Within PBEsol, randomly placed Re atoms on Mo sites in Mo [Im-3m] (6.0 per 100 lattice sites) is found to have a typical nearest-neighbour Re–Re separation of 3.18 Å, a typical shortest Re–Mo distance for each Re atom of 2.69 Å and a typical nearest-neighbour Mo–Mo separation of 2.69 Å.